crystal; system; theory; remark; zero-point energy correction to the co-adsorption energy of the two reactant molecules [eV]
OH-functionalized amorphous SiO₂ at 4.1 OH/nm²; etch step (*O)3SiF + H2O(g) + H2O(g) → (*O)2SiF(OH) + *OH + H2O(g) (H2O breaking the Si-O back bond, with a second H2O as the proton's relay), central Si with r(Si–F) = 1.58 Å and r(Si–O) = 1.60, 1.61, 1.63 Å before reaction, scissile bond 1.61 Å, A_cell = 1.45 nm²; r2SCAN+rVV10; "one patch of a glass that a learned potential made; one site of one small amorphous model; the reference surface relaxed to a lower form; the surface is metastable, as it has a lower form"; 0.17